Simulation summary

The (11-20) face of rhombohedral Ta3WC3 (R3m) (t_film = 7.7 Å) was studied in HSE06, where its calculated Eg equals 0.0 eV.
A neutral La vacancy (5-fold site) in La3NPBi (P21/m) (24-atom cell) was studied in r2SCAN, where its DOS within ~0.4 eV of EF equals 0.534 states/eV per atom.
Within PBEsol, the neutral cadmium vacancy (site 2 of 3) in rhombohedral Cd5Sn3Se8 (R-3m) (32-atom simulation cell, with respect to the elemental phases) is found to have a formation enthalpy of 0.9 eV.
monoclinic Pd2CoCuO4 (P2/m) was studied in CHGNet 0.3.0 (machine-learned potential), where its PdCoO2–PdCuO2 mixing energy (R-3m endmembers as reference) equals -11.24 meV per atom.
The (11-20) face of hexagonal ScSH (P-6m2) (t_film = 6.9 Å) was studied in WC, where its E_vac − E_CBM equals 3.7 eV.
Ca2BiPO6 (Cmc21) was studied in r2SCAN+D4, where its CBM effective mass equals 0.93 m_0.
The (111) surface of C (Fd-3m) (10.3 Å film, hydrogen-capped) was studied in PBEsol+D3(BJ), where its ionization energy equals 3.4 eV.
Within MACE-MPA-0 (machine-learned potential), orthorhombic IrAlO4 (Cmmm) (remark: without LO-TO splitting) is found to have a highest phonon wavenumber at q = 0 (without LO–TO splitting) of 701 1/cm.